Relaxed structures from a DFT study of these cases:
- an O vacancy with added S near the interface of amorphous HfO2 on amorphous SiO2
- an O vacancy near the interface of amorphous HfO2 on amorphous SiO2

They can include metastable forms and reference structures, such as a clean host or a free molecule. Learned potentials proposed many of the starting structures, and made any amorphous part.

A periodic cell (Hf40O149SSi35, charge +4), relaxed in r2SCAN:
225
Lattice="11 0 0 0 11 0 0 0 24.3671" pbc="T T T"
Hf 8.001 7.37 0.036
Si 7.981 2.357 0.135
O 7.006 3.665 0.101
Hf 3.227 10.759 0.181
O 0.685 8.655 0.419
O 1.142 3.282 0.534
Hf 4.315 7.609 0.829
O 7.036 1.234 0.925
O 9.306 2.801 1.013
Hf 10.598 4.671 1.068
O 6.228 8.051 1.204
Hf 10.762 10.284 1.194
O 1.546 0.245 1.272
O 8.714 5.825 1.35
O 9.011 8.695 1.361
Hf 7.257 10.065 1.456
O 3.938 0.864 1.821
O 3.303 9.213 1.904
O 9.07 0.137 1.973
Hf 2.211 2.121 1.986
O 0.647 5.918 2.267
O 4.212 3.351 2.401
Hf 5.672 1.927 2.54
O 3.453 6.692 2.451
O 0.233 1.657 2.941
O 7.38 3.01 2.916
O 0.224 9.111 2.915
O 5.782 10.747 2.865
Hf 9.257 1.916 3.012
Hf 7.871 4.975 3.004
O 9.804 4.183 3.17
Hf 1.683 7.665 3.161
O 7.576 9.189 3.313
O 1.724 3.608 3.38
Hf 9.361 8.3 3.362
Hf 3.945 5.012 3.549
O 5.937 5.496 3.517
Hf 3.691 10.458 3.452
O 2.585 1.058 3.886
O 8.301 6.661 4.177
O 8.172 0.639 4.328
Hf 0.394 5.026 4.271
O 10.926 7.117 4.4
O 5.461 1.626 4.522
O 2.726 8.765 4.535
O 2.207 5.992 4.614
Hf 6.639 10.194 4.77
Hf 1.123 2.045 4.873
O 9.98 2.384 5.134
O 4.63 10.24 5.231
O 3.957 3.866 5.293
O 9.335 9.091 5.298
O 7.534 4.435 5.375
Hf 6.555 6.292 5.45
O 6.125 8.264 5.407
O 0.283 0.222 5.535
O 4.49 6.331 5.552
O 1.296 3.865 5.84
Hf 9.233 0.39 5.996
O 10.169 5.285 5.97
Hf 4.491 2.091 6.146
Hf 4.141 8.384 6.102
Hf 9.861 7.322 6.176
Hf 8.976 3.666 6.417
O 2.477 1.529 6.5
Hf 2.817 5.158 6.505
O 7.325 10.655 6.664
O 8.034 6.78 6.949
Hf 0.892 10.137 7.037
O 0.48 8.107 7.113
O 8.473 1.839 7.165
O 6.063 2.783 7.401
O 2.784 9.571 7.422
O 4.877 0.582 7.583
O 3.329 6.927 7.622
O 9.911 10.37 7.707
O 3.524 3.622 7.862
O 1.296 5.594 8.008
O 5.121 8.76 7.953
O 5.836 5.743 8.078
Hf 6.85 0.886 8.16
Hf 1.982 2.169 8.342
O 0.2 2.992 8.277
O 8.975 4.338 8.369
O 1.042 0.375 8.601
Hf 1.67 7.52 8.727
Hf 7.818 6.081 8.839
Hf 5.349 3.881 8.891
Hf 4.043 10.337 8.958
Hf 10.888 4.71 9.15
O 9.82 6.623 9.178
Hf 4.886 7.328 9.247
O 8.446 1.126 9.632
O 3.345 1.303 9.573
O 6.098 10.481 9.614
O 3.186 8.4 9.748
O 0.422 9.001 9.699
Hf 10.222 10.82 9.655
O 6.915 7.598 9.751
O 7.032 4.546 10.011
O 3.933 5.276 10.003
O 5.854 2.309 10.12
O 1.797 3.696 10.282
Hf 8.176 2.927 10.526
O 1.078 6.412 10.537
O 9.052 9.349 10.63
Hf 10.29 7.716 10.813
O 10.038 3.79 10.877
O 10.958 1.075 11.001
S 3.138 4.33 10.995
Hf 7.035 9.345 10.995
O 5.09 8.296 11.272
O 3.926 10.595 11.304
Hf 4.272 1.608 11.399
O 8.852 6.669 11.804
Hf 0.441 2.672 11.907
Si 4.136 9.245 12.196
O 7.259 10.847 12.223
O 2.496 2.079 12.386
O 7.955 2.406 12.354
Hf 1.801 6.179 12.507
O 0.286 7.551 12.662
O 5.494 1.644 12.903
O 2.737 8.661 12.877
Si 7.061 1.226 13.046
O 7.12 8.152 12.957
O 0.87 4.531 13.215
Si 8.228 6.97 13.243
O 3.451 6.172 13.499
O 5.061 9.64 13.484
O 0.417 1.98 13.754
O 2.133 10.941 13.833
Si 1.959 1.522 13.882
O 7.614 5.715 14.028
Si 6.169 8.715 14.224
O 9.281 7.723 14.258
Si 10.864 7.669 14.264
Si 2.184 9.422 14.282
O 7.526 1.053 14.572
O 9.627 4.279 14.649
O 0.707 8.934 14.738
Si 0.186 4.664 14.768
Si 4.405 6.155 14.812
O 5.49 7.371 14.769
O 5.052 4.673 14.885
O 0.498 6.297 14.864
O 2.852 2.193 14.997
O 7.179 9.514 15.171
Si 8.256 4.9 15.294
O 3.172 9.164 15.495
Si 7.813 10.942 15.697
O 7.217 3.839 15.923
O 0.808 3.962 16.047
O 9.386 10.953 16.095
Si 5.61 3.864 16.197
O 3.576 6.354 16.184
O 5.03 2.359 16.345
O 8.715 5.942 16.44
Si 3.486 1.914 16.475
O 3.205 0.392 16.88
O 0.439 1.42 16.853
Si 3.501 9.816 16.95
O 7.073 0.28 17.077
O 5.064 9.681 17.191
Si 1.021 2.892 17.283
Si 10.106 0.635 17.396
O 2.621 2.826 17.491
O 5.064 4.648 17.517
Si 4.33 6.102 17.611
O 5.554 7.132 17.771
Si 8.973 5.827 18.04
Si 6.28 10.278 18.045
O 2.68 9.021 18.063
O 9.233 1.772 18.167
O 10.359 6.569 18.394
O 8.895 4.286 18.452
O 7.152 9.002 18.527
O 10.375 10.505 18.522
O 0.297 3.33 18.654
O 3.256 6.453 18.759
O 7.849 6.524 18.912
Si 6.624 7.522 18.909
Si 9.732 3.054 19.027
Si 2.7 7.917 19.25
O 5.864 0.117 19.351
Si 10.702 7.266 19.82
O 1.214 7.763 19.757
Si 9.827 10.182 20.024
O 9.807 8.575 20.172
O 8.348 10.765 20.323
O 5.989 7.366 20.377
O 3.634 8.474 20.464
Si 6.888 0.408 20.568
O 9.501 2.866 20.621
O 7.029 1.998 20.76
O 10.482 6.157 20.995
O 10.833 10.9 21.084
Si 4.699 7.585 21.305
Si 8.184 2.791 21.561
O 3.925 6.235 21.726
O 6.189 10.781 21.881
O 7.649 4.259 21.965
Si 0.353 0.34 22.534
O 0.912 1.878 22.539
O 1.019 7.499 22.505
Si 10.646 6.573 22.554
O 5.308 8.366 22.612
O 2.504 4.116 22.75
O 5.102 4.154 22.766
Si 3.8 5.11 22.893
O 1.66 10.298 22.891
O 8.433 2.002 22.984
O 9.385 7.426 23.051
Si 6.07 9.73 23.06
Si 6.603 4.582 23.163
Si 1.535 8.679 23.437
Si 1.878 2.806 23.46
O 10.782 5.351 23.624
O 6.715 6.115 23.587
O 10.363 0.033 23.751
O 7.489 9.403 23.783
O 3.106 8.659 23.85
O 2.991 1.799 24.105
O 3.833 5.918 24.293
O 5.218 10.337 24.319

A periodic cell (Hf40O149SSi35, charge +2), relaxed in r2SCAN:
225
Lattice="11 0 0 0 11 0 0 0 24.3671" pbc="T T T"
Si 7.976 2.365 0.143
O 7.008 3.673 0.072
Hf 8.035 7.356 0.096
Hf 3.272 10.791 0.168
O 1.164 3.27 0.522
O 0.699 8.731 0.45
Hf 4.336 7.646 0.818
O 7.025 1.257 0.928
O 9.303 2.801 1.014
Hf 10.605 4.65 1.101
O 1.608 0.269 1.228
O 6.253 8.036 1.184
Hf 10.793 10.373 1.27
O 9.045 8.716 1.358
O 8.729 5.852 1.451
Hf 7.267 10.078 1.458
O 3.973 0.902 1.815
O 3.36 9.258 1.882
O 9.031 0.142 1.965
Hf 2.217 2.118 1.999
O 0.683 5.904 2.236
O 4.223 3.408 2.44
O 3.505 6.729 2.438
Hf 5.673 1.966 2.58
O 0.201 1.506 2.883
O 7.389 3.035 2.947
O 0.244 9.147 2.925
O 5.819 10.758 2.878
Hf 9.248 1.905 3.034
O 9.849 4.147 3.178
Hf 7.931 4.992 3.172
Hf 1.704 7.68 3.159
O 7.565 9.126 3.279
O 1.605 3.521 3.35
Hf 9.383 8.295 3.351
Hf 3.741 10.473 3.455
Hf 4.046 5.095 3.596
O 6.013 5.529 3.626
O 2.57 1.032 3.873
O 8.164 0.611 4.32
Hf 0.437 5.027 4.259
O 8.405 6.685 4.299
O 10.984 7.138 4.359
O 5.366 1.637 4.516
O 2.765 8.77 4.497
O 2.246 5.997 4.56
Hf 6.682 10.11 4.78
Hf 1.124 2.009 4.894
O 10.006 2.32 5.101
O 4.687 10.189 5.211
O 3.951 3.879 5.273
O 9.329 9.124 5.257
O 7.693 4.449 5.41
O 6.165 8.192 5.44
O 0.301 0.175 5.568
O 4.49 6.318 5.553
Hf 6.585 6.232 5.669
O 1.333 3.882 5.766
Hf 9.238 0.338 5.988
O 10.236 5.313 5.969
Hf 9.889 7.327 6.139
Hf 4.161 8.369 6.103
Hf 4.439 2.112 6.179
O 2.432 1.56 6.531
Hf 9.145 3.617 6.496
Hf 2.815 5.152 6.508
O 7.334 10.625 6.654
O 8.131 6.855 7.02
O 8.457 1.817 7.122
O 0.5 8.117 7.1
Hf 0.89 10.166 7.124
O 6.028 2.798 7.348
O 2.792 9.616 7.406
O 4.891 0.562 7.528
O 3.337 6.926 7.607
O 9.886 10.337 7.718
O 0.044 3.045 7.863
O 3.499 3.645 7.85
O 5.973 5.731 7.867
O 5.126 8.767 7.903
O 1.292 5.563 7.973
Hf 6.839 0.914 8.125
Hf 1.865 2.25 8.421
O 8.904 4.295 8.404
O 0.951 0.453 8.674
Hf 1.677 7.479 8.711
Hf 5.346 3.939 8.855
Hf 7.876 6.079 8.881
Hf 4.072 10.355 8.93
Hf 10.908 4.582 9.126
O 9.874 6.542 9.238
Hf 4.897 7.35 9.258
O 3.36 1.326 9.482
O 8.436 1.106 9.606
O 6.136 10.466 9.556
O 6.905 7.587 9.748
O 3.203 8.417 9.711
O 0.428 8.963 9.687
Hf 10.152 10.783 9.691
O 4.185 5.435 9.901
O 5.907 2.284 9.985
O 6.975 4.597 10.016
O 1.346 3.406 10.119
Hf 8.063 2.916 10.505
O 1.144 6.369 10.462
O 9.072 9.267 10.653
Hf 10.371 7.643 10.843
O 9.886 3.766 10.872
Hf 7.05 9.35 10.954
O 10.801 0.952 11.125
O 5.102 8.378 11.24
O 3.953 10.685 11.233
Hf 4.203 1.746 11.311
S 4.068 4.656 11.409
Hf 0.344 2.645 11.802
O 8.848 6.651 11.777
Si 4.153 9.355 12.146
O 7.264 10.847 12.192
O 2.451 2.062 12.341
O 7.869 2.419 12.348
Hf 1.901 5.878 12.332
O 0.413 7.29 12.665
O 5.429 1.626 12.816
O 2.773 8.783 12.803
O 7.107 8.155 12.935
Si 6.992 1.215 13.006
O 0.794 4.497 13.232
Si 8.248 7.002 13.213
O 5.085 9.712 13.447
O 0.378 2.017 13.73
Si 1.899 1.534 13.831
O 3.12 6.321 13.751
O 2.033 10.95 13.889
O 7.627 5.789 14.059
O 9.349 7.788 14.132
Si 10.925 7.533 14.232
Si 6.138 8.724 14.175
Si 2.193 9.412 14.228
O 7.423 1.032 14.549
O 9.534 4.191 14.709
O 5.395 7.409 14.71
O 0.763 8.81 14.68
Si 0.099 4.588 14.784
O 4.9 4.765 14.914
Si 4.26 6.26 14.887
O 2.815 2.187 14.956
O 0.279 6.196 15.045
O 7.139 9.483 15.172
Si 8.215 4.933 15.316
O 3.183 9.17 15.461
Si 7.737 10.931 15.673
O 7.113 3.92 15.915
O 0.753 3.865 16.042
O 9.303 10.945 16.102
Si 5.512 3.918 16.179
O 4.988 2.394 16.288
O 3.564 6.479 16.322
Si 3.459 1.901 16.417
O 8.676 5.957 16.486
O 3.258 0.374 16.847
O 0.406 1.342 16.872
Si 3.485 9.79 16.926
O 6.974 0.27 17.048
Si 0.99 2.82 17.272
O 5.028 9.581 17.261
Si 10.046 0.605 17.396
O 2.59 2.764 17.475
O 4.972 4.626 17.547
Si 4.359 6.124 17.688
O 5.669 7.049 17.788
Si 6.253 10.246 18.046
Si 8.998 5.83 18.07
O 2.634 9.034 18.058
O 9.184 1.76 18.157
O 10.399 6.55 18.426
O 8.903 4.285 18.466
O 7.185 9.003 18.514
O 10.315 10.489 18.538
O 0.283 3.263 18.656
O 3.336 6.515 18.865
Si 6.684 7.523 18.938
Si 9.713 3.027 19.023
O 7.929 6.549 19.007
Si 2.709 7.971 19.281
O 5.856 0.081 19.363
O 1.232 7.772 19.8
Si 10.723 7.259 19.853
Si 9.812 10.172 20.055
O 9.822 8.566 20.202
O 5.99 7.417 20.382
O 8.327 10.733 20.364
O 3.642 8.553 20.489
Si 6.869 0.387 20.583
O 9.486 2.83 20.616
O 7.014 1.977 20.76
O 10.512 6.157 21.032
O 10.809 10.913 21.106
Si 4.696 7.625 21.312
Si 8.172 2.772 21.563
O 3.916 6.272 21.711
O 7.645 4.249 21.934
O 6.164 10.775 21.898
O 0.929 1.896 22.522
Si 0.357 0.36 22.552
Si 10.652 6.58 22.596
O 1.023 7.507 22.562
O 5.318 8.364 22.634
O 2.513 4.141 22.742
O 5.111 4.198 22.735
Si 3.804 5.144 22.882
O 1.662 10.315 22.87
O 8.423 1.995 22.986
Si 6.618 4.599 23.146
O 9.391 7.438 23.072
Si 6.1 9.718 23.081
Si 1.905 2.815 23.449
Si 1.532 8.718 23.464
O 6.765 6.125 23.566
O 10.762 5.345 23.651
O 10.391 0.079 23.791
O 3.113 8.695 23.84
O 7.522 9.4 23.78
O 3.042 1.811 24.046
O 3.846 5.953 24.275
O 5.262 10.323 24.348

A periodic cell (Hf40O149SSi35, charge +3, net moment 1 μB), relaxed in r2SCAN:
225
Lattice="11 0 0 0 11 0 0 0 24.3671" pbc="T T T"
Si 7.972 2.37 0.116
O 6.975 3.661 0.081
Hf 8.004 7.362 0.065
Hf 3.231 10.786 0.145
O 0.661 8.703 0.407
O 1.138 3.282 0.527
Hf 4.319 7.644 0.811
O 7.03 1.245 0.903
O 9.298 2.812 0.988
Hf 10.595 4.674 1.076
O 1.574 0.268 1.234
O 6.235 8.05 1.201
Hf 10.77 10.338 1.211
O 9.023 8.72 1.347
O 8.717 5.855 1.411
Hf 7.266 10.075 1.444
O 3.965 0.896 1.781
O 3.305 9.234 1.884
O 9.053 0.159 1.959
Hf 2.226 2.132 1.97
O 0.689 5.909 2.237
O 4.24 3.403 2.419
Hf 5.69 1.967 2.498
O 3.501 6.721 2.454
O 5.804 10.756 2.845
O 0.231 1.619 2.897
O 7.394 3.048 2.909
O 0.248 9.145 2.897
Hf 9.263 1.936 3.007
Hf 7.909 5.011 3.11
Hf 1.707 7.691 3.145
O 9.841 4.177 3.158
Hf 9.386 8.317 3.346
O 7.588 9.184 3.296
O 1.703 3.573 3.377
Hf 3.733 10.474 3.422
Hf 4.023 5.075 3.591
O 5.992 5.539 3.6
O 2.6 1.053 3.837
Hf 0.444 5.033 4.246
O 8.194 0.658 4.316
O 8.378 6.7 4.259
O 10.987 7.14 4.342
O 5.487 1.63 4.465
O 2.753 8.787 4.51
O 2.247 5.99 4.606
Hf 1.148 2.047 4.847
Hf 6.678 10.191 4.761
O 10.02 2.393 5.124
O 4.669 10.249 5.208
O 3.985 3.879 5.314
O 9.383 9.129 5.261
O 7.622 4.468 5.388
O 6.167 8.257 5.416
O 0.313 0.23 5.501
Hf 6.585 6.293 5.612
O 4.499 6.35 5.553
O 1.32 3.85 5.853
O 10.229 5.311 5.905
Hf 9.264 0.415 5.989
Hf 4.551 2.088 6.091
Hf 9.906 7.335 6.125
Hf 4.167 8.401 6.087
O 2.538 1.539 6.428
Hf 9.069 3.702 6.446
Hf 2.826 5.171 6.533
O 7.357 10.691 6.64
O 8.145 6.843 6.992
Hf 0.91 10.136 6.999
O 0.513 8.113 7.078
O 8.544 1.868 7.182
O 6.12 2.794 7.302
O 2.804 9.554 7.401
O 4.904 0.621 7.569
O 3.417 6.909 7.661
O 9.951 10.392 7.682
O 3.559 3.691 7.922
O 5.993 5.754 7.904
O 5.173 8.813 7.885
O 1.322 5.639 7.999
Hf 6.892 0.912 8.164
Hf 2.067 2.15 8.275
O 9.13 4.405 8.342
O 1.098 0.39 8.536
O 0.377 3.055 8.463
Hf 1.735 7.59 8.701
Hf 5.454 3.905 8.798
Hf 7.961 6.09 8.874
Hf 4.106 10.355 8.946
Hf 4.979 7.379 9.203
Hf 0.04 4.765 9.334
O 9.901 6.657 9.282
O 8.483 1.099 9.63
O 3.375 1.359 9.56
O 6.167 10.466 9.566
Hf 10.287 10.851 9.65
O 6.98 7.623 9.695
O 3.288 8.465 9.703
O 0.482 9.056 9.68
O 5.943 2.278 9.994
O 7.091 4.55 9.952
O 4.362 5.393 10.069
O 1.171 6.579 10.443
Hf 8.126 2.871 10.562
O 9.148 9.384 10.669
O 9.88 3.785 10.931
O 1.437 4.116 10.887
Hf 10.418 7.757 10.883
O 0.021 1.114 10.953
Hf 7.121 9.348 10.968
O 5.171 8.339 11.221
O 4.002 10.643 11.233
Hf 4.25 1.664 11.384
S 4.048 4.548 11.383
O 8.865 6.724 11.741
Hf 0.339 2.723 11.965
Si 4.192 9.286 12.128
O 7.266 10.847 12.202
Hf 1.781 5.713 12.276
O 2.523 2.103 12.4
O 7.942 2.385 12.41
O 0.391 7.174 12.706
O 2.803 8.725 12.765
O 5.486 1.647 12.874
O 7.132 8.148 12.937
Si 7.038 1.194 13.061
Si 8.284 7.004 13.204
O 0.729 4.451 13.442
O 5.099 9.669 13.438
O 3.104 6.199 13.639
O 0.401 1.854 13.756
Si 1.955 1.491 13.863
O 2.217 10.924 13.852
O 7.683 5.752 14.01
O 9.367 7.793 14.137
Si 6.132 8.665 14.177
Si 2.249 9.372 14.189
Si 10.942 7.524 14.267
O 7.446 0.969 14.595
O 5.37 7.326 14.627
O 0.777 8.844 14.594
Si 4.216 6.181 14.809
O 9.543 4.192 14.894
O 4.868 4.689 14.86
O 2.782 2.197 15.019
Si 0.094 4.64 14.976
O 0.265 6.253 15.192
O 7.122 9.415 15.195
Si 8.182 4.95 15.349
O 3.201 9.086 15.441
Si 7.748 10.852 15.707
O 7.078 3.92 15.903
O 9.32 10.888 16.111
O 0.783 3.89 16.195
Si 5.479 3.877 16.152
O 4.992 2.341 16.291
O 3.539 6.432 16.25
Si 3.463 1.854 16.453
O 8.546 6.034 16.497
O 3.259 0.311 16.8
O 0.409 1.32 16.894
Si 3.485 9.73 16.901
O 6.996 0.187 17.084
O 5.022 9.523 17.262
Si 10.046 0.577 17.401
Si 1.016 2.772 17.359
O 4.911 4.589 17.503
O 2.614 2.677 17.557
Si 4.309 6.09 17.638
O 5.628 6.997 17.787
O 2.605 8.999 18.023
Si 8.951 5.837 18.058
Si 6.24 10.174 18.068
O 9.177 1.732 18.157
O 8.976 4.267 18.353
O 10.33 6.602 18.397
O 10.295 10.456 18.541
O 7.154 8.926 18.557
O 0.305 3.176 18.751
O 3.274 6.481 18.809
Si 9.708 3.009 19.011
Si 6.638 7.444 18.954
O 7.867 6.446 19.055
Si 2.67 7.939 19.247
O 5.822 0.032 19.364
Si 10.681 7.268 19.834
O 1.193 7.769 19.775
Si 9.778 10.166 20.054
O 9.785 8.563 20.233
O 5.94 7.343 20.396
O 8.298 10.739 20.363
O 3.608 8.52 20.456
Si 6.832 0.379 20.575
O 9.414 2.868 20.596
O 6.956 1.973 20.749
O 10.48 6.147 21.002
O 10.784 10.922 21.088
Si 4.648 7.604 21.304
Si 8.108 2.784 21.539
O 3.853 6.267 21.723
O 7.573 4.253 21.937
O 6.133 10.779 21.901
Si 0.327 0.364 22.529
O 0.891 1.901 22.521
O 0.999 7.508 22.518
Si 10.632 6.574 22.559
O 5.278 8.357 22.621
O 2.462 4.147 22.742
O 5.054 4.192 22.771
Si 3.751 5.146 22.894
O 1.636 10.32 22.862
O 8.396 2.007 22.959
O 9.365 7.419 23.054
Si 6.059 9.711 23.068
Si 6.564 4.594 23.16
Si 1.861 2.822 23.443
Si 1.51 8.708 23.428
O 10.761 5.351 23.628
O 6.71 6.118 23.598
O 10.354 0.075 23.762
O 3.083 8.693 23.834
O 7.486 9.392 23.768
O 2.997 1.821 24.057
O 3.792 5.957 24.289
O 5.219 10.309 24.34

A periodic cell (Hf40O149SSi35, charge +2), relaxed in r2SCAN:
225
Lattice="11 0 0 0 11 0 0 0 24.3671" pbc="T T T"
Si 7.988 2.303 0.149
O 7.006 3.605 0.102
Hf 8.027 7.302 0.1
Hf 3.251 10.743 0.179
O 0.633 8.669 0.41
O 1.155 3.221 0.535
Hf 4.318 7.605 0.826
O 7.028 1.182 0.92
O 9.309 2.735 1.029
Hf 10.597 4.622 1.095
O 1.576 0.204 1.228
O 6.237 7.997 1.216
Hf 10.771 10.292 1.26
O 8.727 5.761 1.413
O 9.016 8.64 1.402
Hf 7.257 10.001 1.486
O 3.947 0.833 1.833
O 3.324 9.193 1.942
O 9.027 0.075 1.993
Hf 2.183 2.048 2.01
O 0.661 5.861 2.264
O 4.224 3.348 2.394
O 3.484 6.676 2.435
Hf 5.669 1.904 2.538
O 0.212 1.447 2.919
O 7.381 2.962 2.946
O 0.258 9.082 2.932
O 5.803 10.689 2.889
Hf 9.257 1.847 3.05
Hf 7.916 4.928 3.143
O 9.84 4.094 3.187
Hf 1.729 7.643 3.226
O 7.57 9.103 3.345
O 1.621 3.469 3.359
Hf 9.388 8.255 3.409
Hf 4.029 5.015 3.539
Hf 3.743 10.417 3.5
O 5.984 5.483 3.602
O 2.569 0.97 3.897
O 8.374 6.634 4.239
Hf 0.437 4.968 4.264
O 8.188 0.566 4.366
O 10.987 7.091 4.415
O 5.367 1.567 4.481
O 2.255 5.936 4.553
O 2.796 8.704 4.598
Hf 6.673 10.118 4.813
Hf 1.132 1.938 4.935
O 10.035 2.258 5.099
O 4.003 3.862 5.238
O 9.361 9.071 5.323
O 4.664 10.178 5.3
O 7.68 4.412 5.371
O 6.145 8.197 5.52
Hf 6.585 6.2 5.628
O 4.477 6.337 5.593
O 0.364 0.117 5.732
O 1.387 3.82 5.772
Hf 9.297 0.247 6.019
O 10.236 5.257 5.97
Hf 4.455 2.09 6.137
Hf 9.936 7.28 6.225
Hf 4.211 8.332 6.207
Hf 9.13 3.575 6.463
Hf 2.85 5.142 6.49
O 2.481 1.5 6.558
O 7.356 10.588 6.683
O 8.083 6.861 6.941
O 8.539 1.76 7.129
O 0.553 8.122 7.1
O 6.107 2.73 7.235
Hf 0.869 10.139 7.377
O 4.929 0.575 7.558
O 3.364 6.893 7.722
O 0.026 3.049 7.829
O 3.564 3.636 7.772
O 5.983 5.693 7.814
O 9.886 10.357 7.848
O 1.271 5.562 7.871
O 2.706 9.516 7.973
Hf 6.934 0.93 8.121
O 5.006 8.729 8.13
O 8.858 4.341 8.319
Hf 1.865 2.309 8.385
O 0.916 0.573 8.832
Hf 5.446 3.876 8.751
Hf 7.819 6.119 8.828
Hf 1.644 7.371 8.758
Hf 10.821 4.64 9.039
O 9.784 6.696 8.977
Hf 4.213 10.516 9.015
Hf 4.795 7.228 9.428
O 3.405 1.478 9.5
O 6.253 10.51 9.538
O 8.491 1.176 9.627
O 0.476 8.956 9.684
O 6.806 7.521 9.847
Hf 10.156 10.933 9.841
O 5.977 2.281 9.943
O 4.318 5.18 9.895
O 1.365 3.47 10.043
O 7.003 4.601 9.98
O 0.743 6.167 10.326
O 2.951 7.325 10.384
Hf 8.041 2.946 10.557
O 9.056 9.337 10.638
Hf 10.291 7.655 10.741
O 9.867 3.832 10.782
Hf 7.054 9.362 10.957
O 4.952 8.605 11.126
O 3.93 10.826 11.234
O 10.729 1.098 11.317
Hf 4.135 1.897 11.374
S 4.144 4.611 11.48
O 8.783 6.646 11.648
Hf 0.405 2.88 11.723
Hf 2.067 6.187 12.009
Si 4.119 9.533 12.203
O 7.243 10.883 12.171
O 2.374 2.006 12.408
O 7.818 2.471 12.391
O 0.47 7.451 12.49
O 5.399 1.65 12.825
O 0.927 4.653 12.883
O 7.077 8.157 12.882
O 2.7 9.129 12.866
Si 6.963 1.237 13.014
Si 8.24 6.994 13.115
O 5.129 9.757 13.455
O 3.197 6.525 13.568
Si 1.758 1.626 13.914
O 0.419 2.557 13.87
O 1.379 0.073 13.972
O 7.617 5.795 13.966
O 9.387 7.76 13.97
Si 10.966 7.442 14.087
Si 6.176 8.752 14.175
Si 1.982 9.613 14.277
O 9.534 4.148 14.45
O 7.415 1.037 14.545
Si 0.172 4.375 14.486
O 5.417 7.466 14.739
O 0.769 8.664 14.73
O 4.845 4.824 14.805
O 0.276 6.044 14.763
Si 4.233 6.339 14.783
O 2.835 1.998 15.01
O 7.221 9.493 15.141
Si 8.275 4.885 15.157
O 3.056 9.611 15.46
Si 7.792 10.95 15.664
O 7.103 3.94 15.761
O 0.69 3.947 15.98
O 9.364 0.004 16.068
Si 5.51 4.001 16.067
O 3.485 6.544 16.197
O 4.969 2.49 16.276
O 8.786 5.847 16.357
Si 3.456 1.984 16.513
O 0.435 1.426 16.875
O 7.054 0.291 17.049
Si 3.465 9.964 16.984
O 5.036 9.725 17.129
O 3.281 0.547 17.201
Si 0.958 2.955 17.224
Si 10.085 0.655 17.384
O 2.565 2.973 17.426
O 5.014 4.77 17.42
Si 4.251 6.195 17.584
O 5.447 7.24 17.805
Si 8.963 5.809 17.964
O 2.682 9.054 18.048
Si 6.242 10.304 18.012
O 9.198 1.788 18.145
O 10.328 6.553 18.403
O 8.826 4.3 18.485
O 7.118 9.038 18.512
O 10.337 10.523 18.52
O 0.244 3.366 18.621
O 7.795 6.548 18.747
O 3.18 6.466 18.758
Si 6.593 7.555 18.878
Si 9.691 3.068 19.011
Si 2.667 7.948 19.237
O 5.836 0.128 19.337
O 1.173 7.823 19.747
Si 10.675 7.266 19.816
Si 9.798 10.178 20.021
O 9.761 8.568 20.157
O 8.32 10.762 20.317
O 6.015 7.37 20.374
O 3.63 8.453 20.456
Si 6.854 0.38 20.57
O 9.469 2.835 20.605
O 6.989 1.965 20.802
O 10.487 6.162 21.003
O 10.787 10.88 21.109
Si 4.702 7.555 21.287
Si 8.172 2.755 21.57
O 3.941 6.19 21.69
O 6.175 10.704 21.873
O 7.643 4.226 21.974
O 0.913 1.854 22.534
O 1.024 7.467 22.533
Si 0.335 0.319 22.554
Si 10.65 6.542 22.576
O 5.289 8.313 22.62
O 2.509 4.088 22.753
O 5.102 4.13 22.782
Si 3.801 5.091 22.885
O 1.643 10.273 22.869
O 8.442 1.967 22.987
O 9.382 7.382 23.079
Si 6.085 9.662 23.07
Si 6.607 4.543 23.185
Si 1.892 2.767 23.46
Si 1.508 8.675 23.452
O 10.78 5.308 23.635
O 6.731 6.07 23.616
O 10.371 0.037 23.796
O 7.499 9.336 23.793
O 3.08 8.658 23.874
O 3.024 1.754 24.058
O 3.826 5.926 24.265
O 5.236 10.266 24.334
